SrSiTeO6 (No. 149)
functional: r²SCAN
bulk modulus: 122 GPa

orthorhombic Cu3Ge
functional: r²SCAN+rVV10
energy of formation: 0.00 eV per atom

Mn3Pd5(0 0 1) surface (No. 65)
functional: RPA, on RPBE's structures
adsorption energy of H in the RPA: -0.34 eV

FeGa2Al6 (No. 125)
functional: r²SCAN
bulk modulus: 84 GPa

ordered Sr0.25Ca0.75O (No. 221)
functional: QSGW with the vertex
band gap by QSGW with the vertex: 7.21 eV
least direct gap by QSGW with the vertex: 7.21 eV

Bi12Sc11InO48 (No. 5)
functional: HSEsol
energy of formation: -1.99 eV per atom

Gd3TaO7 (No. 63)
functional: r²SCAN
volume: 13.5 Å³ per atom

ordered AgGa0.5Al0.5S2 (No. 82)
functional: an optimally tuned hybrid (PBE-based)
tuned share of exact exchange at short range: 30.3 %
spread of the Wannier function that it's tuned on: 2.15 Å²

Ti3GeO8 (No. 21)
functional: a calculation of effective masses (r²SCAN on HSE06's structure, without spin-orbit coupling)
electron mass in the lightest direction: 0.71 mₑ
electron mass in the heaviest direction: 20.99 mₑ
density-of-states mass of the electrons: 1.81 mₑ
electrons' distance to the next band at their edge: 0.47 eV
electrons' least distance to the next band, among the states near their edge: 0.37 eV
distance from the electrons' edge to the other spin's: 0.00 eV

UCrC2 (No. 62)
functional: r²SCAN
net moment: 0.00 μB per atom

ZnInAsS (R3m)
functional: r²SCAN+rVV10
energy of formation: -0.55 eV per atom

Y2Ni5B4 (No. 12)
functional: r²SCAN
energy of formation: -0.53 eV per atom